r²SCAN+rVV10 run on Dy6MoO12 [R-3] (remark: 4f moments left out) finished: total magnetic moment per atom = 0.00 μB per atom
r2SCAN meta-GGA run on La5Ni6In11 [Cmmm] finished: total magnetic moment per atom = 0.00 μB per atom
r²SCAN+D4 run on Sb₈Te₃ [R3̄m] finished: total magnetic moment per atom = 0.00 μB per atom
r²SCAN+rVV10 run on Ga5As3Te2Se [Pmm2] finished: total magnetic moment per atom = 0.00 μB per atom